| crystal | space group | system | method | remark | result |
|---|---|---|---|---|---|
| Ge3 Rh6 Si1 Sr1 | P6̄m2, hexagonal | neutral Si-on-Rh antisite (Si_Rh) (5-fold site), 33-atom cell, from the pure elements | SevenNet-l3i5 (machine-learned potential) | - | E_f 0.81 eV |
| Hf3V2Ge3 | P63/mcm | Mo substituting for Hf, 1 in 12 | vdW-DF2 | - | N(E) within ~0.4 eV of E_F 0.651 states/eV per atom |
| cesium manganese vanadium chloride (CsMnVCl₆) | P312, trigonal | - | r2SCAN+rVV10 | doubtful: the run may have ended in a false, metastable or unconverged electronic or spin state | N(E) within ~0.2 eV of E_F 0.629 states/eV per atom; degree of spin polarisation around E_F 100 % |
| ZrVSe4 | P21 | (001) surface, 13.1 Å film | HSE06 | - | N(E) within ~0.2 eV of E_F 0.085 states/eV per atom; degree of spin polarisation around E_F 24.10 %; maximum local spin moment 1.613 μ_B |
| scandium sulfide (Sc₂S₃) | R3̄, rhombohedral | Ti replacing Sc (Ti_Sc) (site 1 of 3), 1 in 12 | r²SCAN | - | total magnetization of the cell 1 μ_B; maximum local spin moment 0.693 μ_B |
| SrIr₂In₂ intermetallic | P4/nmm, tetragonal | (100) surface, 4.5 Å film | HSEsol | - | N(E) within ~0.2 eV of E_F 0.307 states/eV per atom |
| orthorhombic RuB₂ | - | In replacing Ru (In_Ru), 1 in 8 | PBEsol | - | ΔE_sub 5.02 eV |
| MgGeO₃ ilmenite | - | As replacing Ge (As_Ge), 1 in 8 | AM05 | - | total magnetization of the cell 0.926 μ_B; maximum local spin moment 0.220 μ_B |
| TlSe-type KInS2 | I4/mcm | (100) surface, 15.4 Å film | MGGAC | - | EA 3.23 eV |
| Ta₅Ga₃ intermetallic | I4/mcm, tetragonal | - | rev-vdW-DF2 | - | N(E) within ~0.4 eV of E_F 0.598 states/eV per atom |
| A15 Mo₃Pt | - | - | WC | - | N(E) within ~0.4 eV of E_F 0.975 states/eV per atom |
| chromium manganese zinc fluoride (Cr₂MnZnF₈) | C2/m, monoclinic | (100) surface, 3.4 Å film | r2SCAN+rVV10 | not the ground state | net magnetic moment μ 0.92 μB/atom |
| F2 Mg1 Mn2 O8 P2 | P1̄, triclinic | - | HSE06 | - | unit-cell parameter a 5.074 Å; lattice constant b 5.329 Å; cell length c 7.233 Å |
| P1 Sc1 Se1 Zr1 | R3m, rhombohedral | - | r2SCAN+rVV10 | - | volume 19.5 Å³/atom |
| Pd₈InGa₂ intermetallic | Immm, orthorhombic | Ni replacing Pd (Ni_Pd) (next to 2 Ga, 2 In and 7 Pd), 1 in 24 | r2SCAN+rVV10 | doubtful: it includes the strain energy of another functional's geometry | ΔE_sub 0.84 eV |
| barium vanadium oxide (BaV₃O₈) | R3̄, rhombohedral | Cl replacing O (Cl_O) (3-fold site), 1 in 24 | PBEsol | - | ΔE_sub 1.93 eV |